{"formula": "non-crystalline InGaZnO₄", "case": "In atom (neighbours O at 2.12, 2.19, 2.20, 2.21 and 2.26 Å; H at 2.06 Å; nearest metal In at 3.22 Å; 2.06 Å from the defect) at interstitial H (charge -1; as H on metal; nearest metals In at 2.1 Å, In at 2.1 Å, Zn at 2.7 Å, Ga at 2.7 Å and In at 2.7 Å)", "xc": "LAK on r2SCAN geometries", "remark": "such values missed their lab check, which had only other elements; a learned potential made the glass; usually not the lowest form at this charge; the sign means little, as η is near 1", "C_Q(¹¹⁵In) [MHz]": 135, "electric-field-gradient (EFG) asymmetry η": 0.96}
{"formula": "amorphous In-Ga-Zn oxide (In:Ga:Zn = 2:2:1)", "case": "O atom (bonded to 1 In, 1 Ga and 2 Zn; to 1 Ga and 2 Zn without the defect; 3.37 Å from the defect) at interstitial H (charge -1; as a hydroxyl; nearest metals Zn at 2.3 Å, Ga at 2.4 Å, Ga at 2.4 Å, In at 2.8 Å and In at 2.9 Å)", "xc": "LAK on r2SCAN geometries", "remark": "such values missed their lab check; a learned potential made the glass; it may ionize in a larger cell; metals trap two of the electrons, and in HSE06 such forms are almost never as stable as charge +1", "¹⁷O NMR quadrupolar coupling parameter C_Q [MHz]": 2.55}
{"formula": "Mo", "sg": "No. 229", "case": "freestanding (110) thin film (t = 2.9 nm), 13 atomic layers thick, top surface covered by an ordered hydrogen overlayer at 7.1 atoms nm⁻², T = 300 K, current ∥ [1-1-1]", "xc": "RPBE on rescaled r2SCAN geometries", "remark": "not checked against measurements", "ballistic electrical conductance per unit transverse length [G₀/nm]": 43.3, "ballistic conductance per unit cross-sectional area [×10¹⁵ S/m²]": 1.15, "ballistic conductance per area normalized to the bulk value": 0.942, "conductivity normalised by its bulk value at the same constant τ": 0.756, "fraction of the adsorbate-free film's ballistic conductance along the same lattice direction": 0.914}
{"formula": "amorphous SiO₂ surface with an OH density of 4.1 nm⁻²", "case": "reaction O-[C4H12NSi]* + Hf(OtBu)4 → O-Hf(OtBu)3* + [C4H12NSi]OtBu (Hf(OtBu)4 = tetrakis(tert-butoxo)hafnium) at a full inhibitor layer of bis(dimethylamino)dimethylsilane (bound by SiMe2(NMe2)2 + H* → SiC4H12N* + C2H7N; 2.1 per nm²), less one molecule per cell,, 1.45 nm² slab cell, gas phase at 10 Pa", "xc": "transition-state theory on HSE06-D3(BJ)//r2SCAN+rVV10", "remark": "not checked against measurements; crowded by its periodic images; from a constrained structure, not a true saddle; one patch of a glass that a learned potential made; the reference layer relaxed to a lower form; the slab has a lower form; with estimated vibrations", "decadic logarithm of the rate coefficient in s⁻¹ for reaction out of the adsorbed state at 250 °C": -8.6}
{"formula": "alpha-Al₂O₃", "sg": "No. 167", "case": "O vacancy paired with a Mg-for-Al substitution, charge 0, spin 1/2, about C1 symmetry, nucleus: O with 4 Al at 1.88 to 1.96 Å, 4.2 Å from the atom with the most spin", "xc": "HSE06 hybrid DFT", "¹⁷O Fermi contact term [MHz]": -28.0, "anisotropic part b of the ¹⁷O hyperfine interaction (A∥ = a_iso + 2b) [MHz]": -4.87, "¹⁷O quadrupole coupling constant [MHz]": 2.74, "EFG asymmetry (Vxx − Vyy)/Vzz": 0.34, "Voronoi spin population of the atom [electrons]": 0.039, "spin-up minus spin-down s occupation in the atom's PAW sphere [electrons]": 0.003}
{"formula": "amorphous Si3N4 with 4.3 NH2 and 4.3 NH per nm²", "case": "reaction N-H* + SiMe3(NMe2) → N-SiMe3* + HNMe2 (first ligand exchange), 1.16 nm² supercell", "xc": "r2SCAN+rVV10", "remark": "this method missed its lab check on barriers; its edge-sharing tetrahedra may be unusually reactive; one patch of a glass that a learned potential made", "activation barrier relative to the adsorbed state [eV]": 1.35, "TS energy vs. separated reactants [eV]": 0.67, "reverse activation barrier measured from the adsorbed final state [eV]": 1.58, "overall reaction barrier, maximum energy rise from any state to a subsequent state, including product desorption [eV]": 1.35}
{"formula": "diamond cubic Si", "case": "interstitial Y, total spin moment of 1 μB in the +2 charge state and 2 μB in the +1 charge state", "xc": "DD-r2SCAN", "remark": "the spin is unsure; such values missed their lab check", "photon energy of vertical emission on electron capture at charge +2, if radiative [eV]": 0.53, "vertical photoionization energy for electron emission from charge state +1 [eV]": 0.66, "vertical emission energy for radiative hole capture at charge state +1 [eV]": 0.49, "Franck-Condon photoionization energy for hole release from charge +2 [eV]": 0.62}
{"formula": "aqueous Si-N bond scission in Si(NH₂)F₂-NHSiH₃ (a cluster representing silicon nitride) by HF in the presence of H₃O⁺", "case": "3 extra explicit H2O, [preassociated etchant] = 1 M, associative mechanism", "xc": "PBE0-D3(BJ)/SMD//B3LYP-D4", "remark": "this method missed its lab check; the change with temperature is unreliable; probably overstates the barrier, as another protonated group would leave first; ωB97M-V's Si-N barriers are far below those from measured etch rates", "log₁₀(k_TST/s⁻¹) per bond (80 °C, [preassociated etchant] = 1 M)": 5.8}
{"formula": "gaseous RuF3(OH)⁻", "case": "anion of: trifluoro(hydroxo)ruthenium", "xc": "ωB97M-V//ωB97X-D3(BJ)", "spin multiplicity of the lowest electronic state": 4}
{"formula": "gas-phase reaction MoO2Cl2(NCMe) → MoO2Cl2 + MeCN", "case": "NCMe: acetonitrile", "xc": "PBE0-D3(BJ)", "remark": "this method missed its lab check", "bond strength as the dissociation enthalpy at T = 298 K [kJ mol⁻¹]": 32.4, "ΔrS(298 K, 1 bar) [J/(mol K)]": 135}
{"formula": "adsorbed Al(N(CH₃)₂)3Br on the Al–Sc-terminated (111) surface of Al₃Sc", "xc": "rev-vdW-DF2", "Bader charge on the adsorbate (net) [e]": -1.16, "Δφ on adsorption at 2.03 nm² per adsorbate [eV]": -0.48, "harmonic ν_max of the adsorbate [cm^-1]": 3059}
{"formula": "amorphous In-Zn oxide (In:Zn = 1:1)", "case": "O atom (bonded to 1 In and 3 Zn; 2.93 Å from the defect) at an O vacancy holding one H (charge +1; as H on metal; the missing O was bonded to 1 In and 3 Zn; nearest metals Zn at 1.9 Å, In at 1.9 Å, Zn at 2.1 Å, Zn at 2.6 Å and Zn at 3.3 Å)", "xc": "LAK on r2SCAN geometries", "remark": "such values missed their lab check; a learned potential made the glass", "¹⁷O NMR quadrupolar coupling parameter C_Q [MHz]": 1.29}
{"formula": "t-phase ZrO₂ (P42/nmc) with 3.12% Mg (cation-site basis) and 1.56% compensating O vacancies (O-site basis)", "case": "epitaxially strained to the (001) plane of the polar phase at -2% biaxial strain, in its own lowest-energy orientation, single Zr₃₁MgO₆₃ SQS", "xc": "DFT-LDA", "remark": "the same calculation in r2SCAN+rVV10 missed its lab check", "mean static dielectric constant at fixed strain": 34.2, "static εzz at fixed strain, z along the film normal and the fourfold axis normal to z": 43.1, "minimum principal static dielectric constant (clamped, constant strain)": 21.0, "intermediate principal clamped static permittivity ε^S": 38.3, "ε_max^S (static, largest principal value)": 43.4}
{"formula": "alpha-MoSi₂", "sg": "No. 139", "case": "r2SCAN-relaxed structure", "xc": "r2SCAN+SOC + Boltzmann transport with a constant mean free path", "remark": "the same calculation in r2SCAN missed its lab check", "295 K Hall concentration (unsigned, from the mean Hall coefficient) [×10²² cm⁻³]": 1.17, "μH/λ at 295 K (mean free path λ in nm) [cm²/(V s)]": 0.902}
{"formula": "bare NiSi(010), in the setting Pnma, whose b is the shortest axis", "case": "Si atom (bonded to O and 3 C) of intact adsorbed SiMe3(OMe), coverage 0.89 per nm²", "xc": "PBEsol ΔSCF on r2SCAN+rVV10 geometries", "remark": "its lab check passed, but had no case like this; the thin slab distorts; the surface is metastable, as it has a lower form; the hole is probably overscreened in this small cell", "Si 2p3/2 core-level binding energy relative to EF (calibrated against one experimental peak) [eV]": 102.03, "ΔEB(Si 2p3/2) relative to the substrate line [eV]": 2.26}
{"formula": "CsCl-type OsAl(110) under a thin melt-quenched Al2O3 layer", "case": "layer of 49 atoms per nm², mean of 2 samples, 102 Å² surface cell", "xc": "r2SCAN meta-GGA", "remark": "a learned potential made the layer; the bare face reconstructs in this cell", "average adsorbate–substrate Al–Al bond length [angstrom]": 2.82, "average Al–O bond length between deposited atoms and the substrate [angstrom]": 1.92, "average Os–Al bond length between deposited atoms and the substrate [angstrom]": 2.70, "average Os–O bond length between deposited atoms and the substrate [angstrom]": 2.23}